DFT results

Calculations on a Te dopant on an I site ($\mathrm{Te_{I}}$) in a sheet of YCI (1 of 8 replaced) with revPBE yield a density of states within about 0.4 eV of the Fermi energy of 0.260 states/eV per atom.

Calculations on a B dopant on a N site ($\mathrm{B_{N}}$) in Zr$_{2}$CN (P4/mmm, tetragonal) (1 of 8 replaced) with DFT-PBE yield a density of states within about 0.4 eV of the Fermi energy of 0.223 states/eV per atom.

With LAK, we obtain for a S dopant on a N site ($\mathrm{S_{N}}$) (next to 1 Hf and 5 Ti) in ordered Hf$_{0.2}$Ti$_{0.8}$N (C2/m, monoclinic) (1 of 15 replaced) a density of states within about 0.4 eV of the Fermi energy of 0.413 states/eV per atom.

Calculations on Co substituting for Pt in IrPt (Pmmn) (1 in 16) with DFT-PBEsol yield a density of states within about 0.4 eV of the Fermi energy of 1.162 states/eV per atom, a spin polarization P close to the Fermi level of -1.35 %, a total magnetic moment per cell of 1.994 Bohr magnetons and a largest single-site spin moment (m$_{max}$) of 1.651 Bohr magnetons.

With DFT (LDA), we obtain for ordered Sn$_{0.25}$Ge$_{0.75}$ (P3m1, trigonal) a density of states within about 0.4 eV of the Fermi energy of 0.090 states/eV per atom.

Calculations on a neutral Si vacancy ($\mathrm{V_{Si}}$) (site 6 of 8) in GeSi$_{8}$C$_{3}$ (P3m1, trigonal) (supercell size: 36 atoms) with DFT-PBEsol yield a density of states within about 0.4 eV of the Fermi energy of 0.184 states/eV per atom.

With DFT-PBE, we obtain for a neutral O interstitial in PtPdSi2 (Pmn21) (32-atom cell) a density of states within about 0.4 eV of the Fermi energy of 0.247 states/eV per atom.

With DFT-PBEsol, we obtain for a neutral Al-on-In antisite ($\mathrm{Al_{In}}$) in InAl$_{3}$C$_{3}$ (indium aluminum carbide) (P$\bar{6}$m2, hexagonal) (supercell size: 28 atoms) a density of states within about 0.4 eV of the Fermi energy of 0.233 states/eV per atom.

Calculations on a vanadium dopant on a Ti site in ordered Zr$_{0.2}$Ti$_{0.8}$N (I4/m, tetragonal) (1 of 16 replaced) with DFT-PBEsol yield a density of states within about 0.4 eV of the Fermi energy of 0.426 states/eV per atom.

With DFT-PBEsol, we obtain for a neutral Y vacancy in Be2YNbSi2 (P-3m1) (24-atom cell) a density of states within about 0.4 eV of the Fermi energy of 0.326 states/eV per atom.

Calculations on a Bi dopant on a Ge site ($\mathrm{Bi_{Ge}}$) (site 3 of 3) in ordered Sn$_{0.5}$Si$_{2}$Ge$_{1.5}$C (Cm, monoclinic) (1 of 9 replaced) with r²SCAN+D3(BJ)-ATM yield a density of states within about 0.4 eV of the Fermi energy of 0.087 states/eV per atom.

With DFT-r2SCAN, we obtain for Li$_{4}$MgBi$_{3}$ intermetallic (I4/mmm, tetragonal) (remark: doubtful) a density of states within about 0.4 eV of the Fermi energy of 0.364 states/eV per atom.

With DFT-r2SCAN, we obtain for a neutral Ge-on-Si antisite (next to 5 Ge, 2 Mo and 3 W) in WMoGe2Si2 (Cm) (36-atom cell) a density of states within about 0.4 eV of the Fermi energy of 0.157 states/eV per atom.

With WC, we obtain for neutral O in an interstitial position ($\mathrm{O_{i}}$) in ordered Ta$_{0.5}$Nb$_{0.5}$C (R$\bar{3}$m, rhombohedral) (supercell size: 28 atoms) a density of states within about 0.4 eV of the Fermi energy of 0.315 states/eV per atom.

Calculations on a neutral vanadium vacancy ($\mathrm{Vac_{V}}$) in Ta$_{2}$V$_{3}$Mn intermetallic (R$\bar{3}$m, rhombohedral) (supercell size: 24 atoms) with DFT-r2SCAN yield a density of states within about 0.4 eV of the Fermi energy of 0.756 states/eV per atom.

With DFT-PBE, we obtain for ordered In$_{0.5}$Ga$_{0.5}$Sb (R3m, rhombohedral) a density of states within about 0.4 eV of the Fermi energy of 0.064 states/eV per atom.

With DFT-PBE, we obtain for W2GeSi3 (Amm2) a density of states within about 0.4 eV of the Fermi energy of 0.175 states/eV per atom.

With PBE+D3(BJ), we obtain for a Bi dopant on a Se site ($\mathrm{Bi_{Se}}$) (site 2 of 3) in Pt$_{3}$SSe$_{5}$ (R3, rhombohedral) (5% Bi doping) a density of states within about 0.4 eV of the Fermi energy of 0.253 states/eV per atom.

Calculations on W$_{2}$CoB$_{2}$ (tungsten cobalt boride) (Immm, orthorhombic) with DFT-r2SCAN yield a density of states within about 0.4 eV of the Fermi energy of 0.448 states/eV per atom.

With DFT-PBE, we obtain for IrPtO$_{4}$ (iridium platinum oxide) (P$\bar{4}$2$_{1}$m, tetragonal) a density of states within about 0.4 eV of the Fermi energy of 0.546 states/eV per atom.

Calculations on a neutral Ni vacancy ($\mathrm{V_{Ni}}$) in MgLa$_{2}$Ni$_{2}$ intermetallic (P4/mbm, tetragonal) (supercell size: 30 atoms) with r²SCAN+rVV10 yield a density of states within about 0.4 eV of the Fermi energy of 0.718 states/eV per atom.

With DFT-r2SCAN, we obtain for a neutral Pt vacancy ($\mathrm{V_{Pt}}$) (next to 2 Li, 8 Pt and 2 Zn) in LiPt$_{6}$Zn intermetallic (P4/mmm, tetragonal) (supercell size: 32 atoms) a density of states within about 0.4 eV of the Fermi energy of 0.646 states/eV per atom.

With DFT-r2SCAN, we obtain for a neutral Si vacancy ($\mathrm{V_{Si}}$) (next to 2 Ge, 3 Mo, 3 Si and 2 W) in MoW$_{2}$Ge$_{2}$Si$_{4}$ (Fmm2, orthorhombic) (supercell size: 27 atoms) a density of states within about 0.4 eV of the Fermi energy of 0.344 states/eV per atom.

With LAK, we obtain for ordered Ca$_{3}$Si$_{0.5}$Ge$_{0.5}$N (Fm$\bar{3}$m, cubic) a density of states within about 0.4 eV of the Fermi energy of 0.654 states/eV per atom and an excess enthalpy over a mechanical mixture of Pm$\bar{3}$m Ca$_{3}$GeN and Pm$\bar{3}$m Ca$_{3}$SiN of 0.193 meV/atom.

Calculations on ordered TaTeSe$_{0.5}$S$_{0.5}$ (P3m1, trigonal) with DFT-r2SCAN yield a density of states within about 0.4 eV of the Fermi energy of 0.532 states/eV per atom.

Calculations on a neutral Hf vacancy ($\mathrm{V_{Hf}}$) (next to 4 I and 4 Si) in Hf$_{2}$Si$_{2}$PI (P4mm, tetragonal) (supercell size: 24 atoms) with DFT-PBEsol yield a density of states within about 0.4 eV of the Fermi energy of 0.323 states/eV per atom.

With rev-vdW-DF2, we obtain for SnHfNb$_{2}$S$_{8}$ (tin hafnium niobium sulfide) (P3m1, trigonal) a density of states within about 0.4 eV of the Fermi energy of 0.330 states/eV per atom.

Calculations on a Ga dopant on a Hg site ($\mathrm{Ga_{Hg}}$) (site 2 of 2) in CuHg$_{3}$S$_{4}$ (copper mercury sulfide) (Pmm2, orthorhombic) (16.7% Ga doping) with PBE+D3(BJ) (remark: doubtful: the average over energy may be far from the value at the Fermi level itself, and can even change the other way) yield a density of states within about 0.4 eV of the Fermi energy of 0.244 states/eV per atom.

With DFT-PBE, we obtain for a Sc dopant on a Ti site ($\mathrm{Sc_{Ti}}$) in TiNbGe$_{4}$ (titanium niobium germanide) (C2, monoclinic) (1 of 5 replaced) a density of states within about 0.4 eV of the Fermi energy of 0.485 states/eV per atom.

Calculations on ScAuSi (scandium gold silicide) (P$\bar{6}$m2, hexagonal) with DFT-PBEsol (remark: doubtful: the average over energy may be far from the value at the Fermi level itself, and can even change the other way) yield a density of states within about 0.4 eV of the Fermi energy of 0.380 states/eV per atom.

With DFT-PBEsol, we obtain for a Ta dopant on a Sc site ($\mathrm{Ta_{Sc}}$) in NaMg$_{4}$Sc intermetallic (F$\bar{4}$3m, cubic) (1 of 4 replaced) a density of states within about 0.4 eV of the Fermi energy of 0.834 states/eV per atom.

Calculations on calcite-type ferrous carbonate with DFT-PBEsol yield a density of states within about 0.4 eV of the Fermi energy of 0.655 states/eV per atom, a spin polarization P close to the Fermi level of -99.98 % and a largest single-site spin moment (m$_{max}$) of 3.587 Bohr magnetons. Experiment gives it an ordered moment of 5 μB (calcite type, for Fe, neutron diffraction).